Calculated properties

Y<sub>4</sub>CGe<sub>2</sub> in I4/mmm by SevenNet-l3i5 (machine-learned potential) → bulk modulus 72 GPa
Cr<sub>6</sub>Al<sub>2</sub>O (chromium aluminum oxide) in P-3m1 by GGA-PBEsol → volume 11.3 Å³ per atom
HfGe<sub>3</sub>O<sub>8</sub> in Cc by r²SCAN → calculated band gap 3.14 eV
intermetallic CoFe<sub>7</sub> in Fm-3m by rVV10 → magnetic moment 1.06 μB per atom
intermetallic Ta<sub>3</sub>W<sub>5</sub> in R32 by r²SCAN → lattice constant a 7.259 Å, lattice constant c 8.901 Å, density 17.93 g/cm³, mean distance to the nearest neighbour 2.640 Å
intermetallic TiTaRuCo<sub>3</sub> in R3m by MACE-MPA-0 (machine-learned potential) → volume 13.4 Å³ per atom
Zr<sub>2</sub>Mn<sub>2</sub>CSi<sub>2</sub> in I4/mmm by HSEsol → density of states within about 0.2 eV of the Fermi level 0.348 states/eV per atom, spin polarisation near the Fermi level -30.93 %, largest spin moment on one atom 3.320 μB
CdBa<sub>2</sub>SeO<sub>6</sub> in Fm-3m by TASK → median energy of the optical transitions 10.23 eV
Rh<sub>2</sub>Sr<sub>2</sub>GeSi in P4mm by TPSS → reflectance at 589 nm 44.59 %, refractive index at 589 nm 2.099, extinction coefficient at 589 nm 2.356, refractive index at 193 nm 1.478, extinction coefficient at 193 nm 1.381
intermetallic Zr<sub>3</sub>Au<sub>2</sub>In in P4/mmm, uniaxial strain ∥ [001]: +2%, transverse dimensions constant by r²SCAN → density of states within about 0.2 eV of the Fermi level 0.875 states/eV per atom, uniaxial stress, positive in tension 3.454 GPa
Hg<sub>2</sub>Mg<sub>2</sub>S<sub>3</sub>Se in Cmm2 by r²SCAN → shear modulus (Hill average) 16.29 GPa, Young's modulus (Hill average) 44.55 GPa, Poisson's ratio (Hill average) 0.367, longitudinal speed of sound in a polycrystal 3.887 km/s, transverse speed of sound in a polycrystal 1.781 km/s
intermetallic Ni<sub>2</sub>Co<sub>3</sub>Ru<sub>5</sub> in Amm2, Amm2 ordering, 30% unlike pairs by GGA-PBEsol → density 11.10 g/cm³, mean distance to the nearest neighbour 2.513 Å, lattice constant a 3.670 Å, lattice constant b 3.671 Å, lattice constant c 17.75 Å